formula, space group, case, functional, remark, result
zinc(II) oxide, #186, "Zn vacancy at the a-type threading edge dislocation, Burgers vector 1/3⟨11-20⟩, line along [0001], glide plane (1-100), core structure: 8 ring, one defect per 10.4 Å of line", HSE06 on r2SCAN geometries, not checked against measurements, "lowest-formation-energy charge state in the dislocation core, E_F at midgap -1 e; stable q (bulk site, E_F − E_V = E_g/2) -2 e; charge transition level ε(0/-1) at the dislocation core, relative to the bulk VBM 0.54 eV; charge transition level ε(-1/-2) at the dislocation core, relative to the bulk VBM 1.57 eV; ε(0/-1) − E_VBM in the bulk 0.66 eV; ε(-1/-2) − E_VBM in the bulk 0.91 eV"
baddeleyite-type hafnia, -, "defect pair of a missing oxygen atom and carbon on the oxygen site, on the O site with 4 Hf neighbours at a mean 2.20 Å and the O site with 3 Hf neighbours at a mean 2.08 Å, net spin 1 μB at charge +1 and 0 μB at charge 0", HISS, "one charge is never the lowest (negative U); the host also self-traps holes; from an extrapolated curve; such barriers missed their lab check, and real ones can be far lower", "classical barrier to hole trapping by the defect in charge state 0, from configuration-coordinate curves 1.00 eV"
isolated W adatom on Cu(100) whose top layer contains Ru at a fraction of 1/4, -, -, RPBE, "not checked against measurements; the adatom is metastable, as it's lower once it enters or rearranges the surface; the slab's magnetism may be an artefact; the added element's arrangement is assumed", E_a for exchange with a surface atom 0.307 eV
"gallium zinc oxide (amorphous, 2 Ga per 1 Zn)", -, "O atom (bonded to 2 Ga and 1 Zn; 3.08 Å from the defect) at an O vacancy (charge +2; the missing O was bonded to 2 Ga and 1 Zn; nearest metals Zn at 2.2 Å, Ga at 2.7 Å, Ga at 3.3 Å, Ga at 3.5 Å and Zn at 3.5 Å)", HSE06 on r2SCAN geometries, such values missed their lab check; a learned potential made the glass, C_Q(¹⁷O) 6.75 MHz
amorphous In-Ga-Zn oxide (In:Ga:Zn = 1:1:4), -, "O atom (neighbours Zn at 1.88 Å (which has 4 O), In at 2.06 Å (3 O), In at 2.14 Å (5 O); 2.91 Å from the defect) at an O vacancy with one H 3.6 Å away (charge 0; as H on metal; the missing O was bonded to 2 In and 2 Zn; the metals nearest to the vacant site are In at 1.9 Å, In at 2.2 Å, Zn at 2.3 Å, Zn at 2.5 Å and In at 3.5 Å)", LAK on r2SCAN geometries, a learned potential made the glass; it may ionize in a larger cell; this form is never the stable one in HSE06, N_s↑ − N_s↓ in the atom's PAW sphere 0.007 electrons; n_p↑ − n_p↓ within the atomic PAW sphere 0.065 electrons
single interstitial Ga atom in a-WO3, -, "charge +3, Fermi level at mid-gap, mean over cells' lowest sites", r2SCAN meta-GGA, not checked against measurements; a learned potential made the glass; the glass settled further in some cells, E_sol (ref. bulk Ga) -5.20 eV; solution energy relative to an isolated Ga atom -8.04 eV
4H-silicon carbide, -, "rhodium on the silicon site, 4H polytype, charge 0, spin 1/2, on the hexagonal site of Si, about Cs symmetry, nucleus: C with 3 Si at 1.86 to 1.89 Å and 1 Rh at 1.98 Å, 1.98 Å from the atom with the most spin", r2SCAN on HSE06 geometries, in a test radical the isotropic part was over 25% off the all-electron value, "¹³C isotropic hyperfine parameter a_iso 3.29 MHz; dipolar part of the ¹³C hyperfine interaction, (A∥ − A_iso)/2 5.78 MHz"
an O vacancy near the interface of amorphous HfO2 on monolayer WSe2, -, "3.2 Å into the amorphous HfO2 from interface 1, at a site bonded to 3 Hf, Fermi level at the VBM of monolayer WSe2, against O2 molecules", HISS, one site in one model; a nearby site is lower; a lower state of another sort isn't counted; the defect moves or rebonds away from this site; a lower structure may be missing; not checked against measurements, "formation energy, charge state +2 2.88 eV"